{"formula": "Zn5SbO7F", "sg": "Cm", "case": "start: HSE06", "xc": "G₀W₀@HSE06", "lowest direct HSE06+G0W0 bandgap [eV]": 4.10, "minimum direct gap minus fundamental gap (G0W0 on HSE06) [eV]": 0.00}